First-principles data

r²SCAN gives cubic zinc-blende GaN with 41.7% of the cations substituted by Sc (stress-free, one quasi-random Ga28Sc20N48 cell) (remark: not checked against measurements) an energy difference from the wurtzite phase, E − E_wurtzite of 45.2 meV per formula unit.